{"compound": "Tc2OsC", "space_group": "P-6m2, No. 187", "method": "GGA-PBEsol", "G [GPa]": 241, "elastic modulus (E) [GPa]": 599}
{"compound": "Ba3Fe4O12", "space_group": "Im-3m, No. 229", "method": "r²SCAN", "G [GPa]": 96, "elastic modulus (E) [GPa]": 235}
{"compound": "CsAlTiO4", "space_group": "Pna21", "method": "r2SCAN+rVV10", "G [GPa]": 21, "elastic modulus (E) [GPa]": 53}
{"compound": "tantalum oxide triiodide", "space_group": "C2/m, No. 12", "method": "r2SCAN+rVV10", "G [GPa]": 16, "elastic modulus (E) [GPa]": 41}
{"compound": "lithium superoxide", "space_group": "P4/mbm, No. 127", "method": "r²SCAN", "G [GPa]": 29, "elastic modulus (E) [GPa]": 78}
{"compound": "Na2LiTaNb2O6", "space_group": "Cmcm, No. 63", "method": "r²SCAN", "G [GPa]": 112, "elastic modulus (E) [GPa]": 274}
{"compound": "Al2TiSn3Ta2O16", "space_group": "P2, No. 3", "method": "r²SCAN", "G [GPa]": 99, "elastic modulus (E) [GPa]": 259}
{"compound": "Cs2Cd5SnSe8", "space_group": "C2/c, No. 15", "method": "r²SCAN", "G [GPa]": 11, "elastic modulus (E) [GPa]": 28}
{"compound": "Al2Ge2O7", "space_group": "P2/m, No. 10", "method": "r²SCAN", "G [GPa]": 120, "elastic modulus (E) [GPa]": 302}
{"compound": "BaPbFeNbO6", "space_group": "Aem2", "method": "r2SCAN+U", "G [GPa]": 66, "elastic modulus (E) [GPa]": 167}
{"compound": "NaLi11P4", "space_group": "R-3m, No. 166", "method": "r2SCAN+rVV10", "G [GPa]": 38, "elastic modulus (E) [GPa]": 89}
{"compound": "LuHfRhIr", "space_group": "F-43m, No. 216", "method": "LDA", "G [GPa]": 36, "elastic modulus (E) [GPa]": 103}